compound & space group & functional & result \\
\hline
Ti4Ni2O & Fd-3m & r²SCAN & rms vibrational amplitude of titanium along a single axis at T = 0 K 0.041 Å; rms vibrational amplitude of nickel along a single axis at T = 0 K 0.042 Å; rms vibrational amplitude of oxygen along a single axis at T = 0 K 0.051 Å \\
BeCdSe$_{2}$ & I-42d & r²SCAN & rms vibrational amplitude of cadmium along a single axis at T = 0 K 0.044 Å; rms vibrational amplitude of beryllium along a single axis at T = 0 K 0.070 Å; rms vibrational amplitude of selenium along a single axis at T = 0 K 0.042 Å \\
Sn$_{2}$Bi$_{2}$Se$_{5}$ & P-3m1 & r2SCAN+rVV10 & rms vibrational amplitude of bismuth along a single axis at T = 0 K 0.038 Å; rms vibrational amplitude of tin along a single axis at T = 0 K 0.045 Å; rms vibrational amplitude of selenium along a single axis at T = 0 K 0.046 Å \\
Cd$_{2}$P$_{3}$Cl & C2/c & r²SCAN & rms vibrational amplitude of cadmium along a single axis at T = 0 K 0.047 Å; rms vibrational amplitude of phosphorus along a single axis at T = 0 K 0.049 Å; rms vibrational amplitude of chlorine along a single axis at T = 0 K 0.068 Å \\
InBi$_{3}$Te$_{6}$ & R3m & r2SCAN+rVV10 & rms vibrational amplitude of bismuth along a single axis at T = 0 K 0.038 Å; rms vibrational amplitude of indium along a single axis at T = 0 K 0.048 Å; rms vibrational amplitude of tellurium along a single axis at T = 0 K 0.042 Å \\
Nb4Co5Bi5 & I-4 & r²SCAN & rms vibrational amplitude of niobium along a single axis at T = 0 K 0.034 Å; rms vibrational amplitude of cobalt along a single axis at T = 0 K 0.038 Å; rms vibrational amplitude of bismuth along a single axis at T = 0 K 0.029 Å \\
Co$_{3}$Cs$_{2}$S$_{4}$ & Ibam & r²SCAN & rms vibrational amplitude of cesium along a single axis at T = 0 K 0.047 Å; rms vibrational amplitude of cobalt along a single axis at T = 0 K 0.048 Å; rms vibrational amplitude of sulfur along a single axis at T = 0 K 0.054 Å \\
As & Cmce & r2SCAN+rVV10 & rms vibrational amplitude of arsenic along a single axis at T = 0 K 0.045 Å \\
SnEuF$_{7}$ & P2$_{1}$ & r²SCAN & rms vibrational amplitude of europium along a single axis at T = 0 K 0.032 Å; rms vibrational amplitude of tin along a single axis at T = 0 K 0.033 Å; rms vibrational amplitude of fluorine along a single axis at T = 0 K 0.070 Å \\
Pt5ZnP & P4/mmm & r²SCAN & rms vibrational amplitude of platinum along a single axis at T = 0 K 0.030 Å; rms vibrational amplitude of zinc along a single axis at T = 0 K 0.046 Å; rms vibrational amplitude of phosphorus along a single axis at T = 0 K 0.045 Å \\
TiMnO$_{3}$ & R3c & r2SCAN+U & rms vibrational amplitude of manganese along a single axis at T = 0 K 0.044 Å; rms vibrational amplitude of titanium along a single axis at T = 0 K 0.038 Å; rms vibrational amplitude of oxygen along a single axis at T = 0 K 0.055 Å \\
In$_{5}$CuS$_{8}$ & C2 & r²SCAN & rms vibrational amplitude of copper along a single axis at T = 0 K 0.057 Å; rms vibrational amplitude of indium along a single axis at T = 0 K 0.043 Å; rms vibrational amplitude of sulfur along a single axis at T = 0 K 0.055 Å \\
AgZnPdF6 & C2/c & r²SCAN & rms vibrational amplitude of silver along a single axis at T = 0 K 0.045 Å; rms vibrational amplitude of zinc along a single axis at T = 0 K 0.047 Å; rms vibrational amplitude of palladium along a single axis at T = 0 K 0.039 Å; rms vibrational amplitude of fluorine along a single axis at T = 0 K 0.069 Å \\
FeScGe & P-62m & r²SCAN & rms vibrational amplitude of scandium along a single axis at T = 0 K 0.046 Å; rms vibrational amplitude of iron along a single axis at T = 0 K 0.043 Å; rms vibrational amplitude of germanium along a single axis at T = 0 K 0.039 Å \\
pyrochlore Ti$_{2}$Y$_{2}$O$_{7}$ & - & r²SCAN & rms vibrational amplitude of yttrium along a single axis at T = 0 K 0.044 Å; rms vibrational amplitude of titanium along a single axis at T = 0 K 0.046 Å; rms vibrational amplitude of oxygen along a single axis at T = 0 K 0.056 Å \\
rhombohedral Fe$_{3}$B$_{7}$O$_{13}$Cl & - & r2SCAN+U & rms vibrational amplitude of iron along a single axis at T = 0 K 0.043 Å; rms vibrational amplitude of boron along a single axis at T = 0 K 0.049 Å; rms vibrational amplitude of oxygen along a single axis at T = 0 K 0.049 Å; rms vibrational amplitude of chlorine along a single axis at T = 0 K 0.056 Å \\
MgTlRbF$_{4}$ & I4mm & r²SCAN & rms vibrational amplitude of rubidium along a single axis at T = 0 K 0.049 Å; rms vibrational amplitude of thallium along a single axis at T = 0 K 0.042 Å; rms vibrational amplitude of magnesium along a single axis at T = 0 K 0.051 Å; rms vibrational amplitude of fluorine along a single axis at T = 0 K 0.068 Å \\
Na2WO4 & Fd-3m & r²SCAN & rms vibrational amplitude of sodium along a single axis at T = 0 K 0.063 Å; rms vibrational amplitude of tungsten along a single axis at T = 0 K 0.031 Å; rms vibrational amplitude of oxygen along a single axis at T = 0 K 0.061 Å \\
BaAgScSe3 & Cmcm & r2SCAN+rVV10 & rms vibrational amplitude of silver along a single axis at T = 0 K 0.046 Å; rms vibrational amplitude of barium along a single axis at T = 0 K 0.041 Å; rms vibrational amplitude of scandium along a single axis at T = 0 K 0.052 Å; rms vibrational amplitude of selenium along a single axis at T = 0 K 0.044 Å \\
BaNiSe$_{2}$O$_{6}$ & C2/c & r2SCAN+U & rms vibrational amplitude of barium along a single axis at T = 0 K 0.041 Å; rms vibrational amplitude of nickel along a single axis at T = 0 K 0.050 Å; rms vibrational amplitude of selenium along a single axis at T = 0 K 0.041 Å; rms vibrational amplitude of oxygen along a single axis at T = 0 K 0.066 Å \\
Au$_{3}$Rb$_{3}$Sb$_{2}$ & R-3m & r2SCAN+rVV10 & rms vibrational amplitude of rubidium along a single axis at T = 0 K 0.058 Å; rms vibrational amplitude of gold along a single axis at T = 0 K 0.048 Å; rms vibrational amplitude of antimony along a single axis at T = 0 K 0.043 Å \\
Gd$_{2}$CaO$_{4}$ & Fd-3m & r²SCAN & rms vibrational amplitude of calcium along a single axis at T = 0 K 0.047 Å; rms vibrational amplitude of gadolinium along a single axis at T = 0 K 0.032 Å; rms vibrational amplitude of oxygen along a single axis at T = 0 K 0.057 Å \\
CaSr$_{3}$Te$_{4}$ & Cmmm & r2SCAN+rVV10 & rms vibrational amplitude of strontium along a single axis at T = 0 K 0.045 Å; rms vibrational amplitude of calcium along a single axis at T = 0 K 0.056 Å; rms vibrational amplitude of tellurium along a single axis at T = 0 K 0.041 Å \\
Sr4BiAsO & I4mm & r2SCAN+rVV10 & rms vibrational amplitude of strontium along a single axis at T = 0 K 0.046 Å; rms vibrational amplitude of bismuth along a single axis at T = 0 K 0.036 Å; rms vibrational amplitude of arsenic along a single axis at T = 0 K 0.046 Å; rms vibrational amplitude of oxygen along a single axis at T = 0 K 0.061 Å \\